RbCdGeAs2 (P-1) was studied in r²SCAN+rVV10, where its m*_DOS,e equals 0.60 m_0, its valence-band DOS effective mass equals 1.89 m_0, its smallest vertical gap to the next band up among states near the conduction band edge equals 0.39 eV, its m*_e along the lightest axis equals 0.26 m_0, its effective electron mass m_n* in the direction of largest mass equals 1.26 m_0 and its magnitude of the exchange splitting of the conduction band edge equals 0.00 eV.
Within r²SCAN, without spin-orbit coupling, at 300 K, YMoN₂ (P1̄) is found to have a m*_DOS,e of 1.54 m_0 and a valence-band DOS effective mass of 1.67 m_0.
Within r2SCAN, Mg₅(PO₄)₃F (P6₃/m) is found to have a m*_DOS,e of 0.47 m_0, a valence-band DOS effective mass of 11.75 m_0, a smallest vertical gap to the next band up among states near the conduction band edge of 2.32 eV, a m*_e along the lightest axis of 0.47 m_0, an effective electron mass m_n* in the direction of largest mass of 0.47 m_0 and a magnitude of the exchange splitting of the conduction band edge of 0.00 eV.